DFT-PBEsol run on otherwise H-terminated Si(001)-2×1, band of the antisymmetric stretch of H bonded to B and Si (mixed with the symmetric stretch of H bonded to B and Si; one mode per cell) at the reacting site after the step B2H6(g) → BH3* + BH3(g) (at the two atoms of one dimer (bare Si and bare Ge)), 2.4 nm² cell (remark: not checked against measurements; the product may have lower forms; rough, from few k-points) finished: infrared band strength per cell, summed over the two in-plane axes = 33 km/mol
DFT-PBEsol run on hydroxylated (101) face of α-cristobalite SiO₂ with 4.9 OH nm⁻² present as single silanols, band of the bend of CH bonded to two C and Ru (the 2nd highest in wavenumber of 5 such; one mode per cell) at the reacting site after the step O-H* + RuCp2 → O-Ru(C5H5)* + CpH, 1.6 nm² cell (remark: not checked against measurements; the product may have lower forms) finished: infrared band strength per cell for out-of-plane polarisation = 0.0 km/mol
rev-vdW-DF2 run on β-Si₃N₄(0001) functionalized with NH₂ at 6.0/nm² and NH at 6.0/nm², band of the antisymmetric Si-N stretch of NH bonded to two Si (one mode per cell) at the reacting site before the step N-H* + Hf(NMe2)4 → N-Hf(NMe2)3* + HNMe2, 1.5 nm² cell (remark: not checked against measurements; less sure, as it couples to atoms that were held) finished: infrared band strength per cell for out-of-plane polarisation = 2.4 km/mol